First-principles data

| Formula | Symmetry | System | Method | Remark | Top optical phonon [cm-1] |
|---|---|---|---|---|---|
| Ca2BiSb2 | Immm | -1.2% biaxial strain in the (100) plane | PET-MAD-S 1.6 (machine-learned potential) | without LO-TO splitting | 181 |
| monoclinic Sn2ZnMgAs4 | Pc | same cell size and shape as MgZnGe2As4 | HSE06 | without LO-TO splitting | 352 |
| SrLa2TiO6 | C2/m | - | MACE-MPA-0 (machine-learned potential) | without LO-TO splitting | 646 |
| tetragonal CuHf3 | P4/mmm | - | PBEsol | without LO-TO splitting | 161 |
| CdGaAlSSe3 | P1 | -1% biaxial strain in the (001) plane | HSE06 | without LO-TO splitting | 421 |
| tetragonal SiBr4 | I-42m | - | rev-vdW-DF2 | without LO-TO splitting | 452 |
| Y5SbAs4 | Immm | on the lattice of Sc5SbAs4 | SevenNet-0 (machine-learned potential) | without LO-TO splitting | 271 |
| Y2C3N6 | C2/m | - | r2SCAN | without LO-TO splitting | 2138 |
| orthorhombic Co2Mo | Cmcm | - | PBEsol | without LO-TO splitting | 294 |
| Pb4ZnS5 | R-3m | - | HSE06 | without LO-TO splitting | 252 |
| LaIrAsO | P4/nmm | - | PBEsol | without LO-TO splitting | 421 |
| CdSnSeO6 | P312 | - | LDA | without LO-TO splitting | 667 |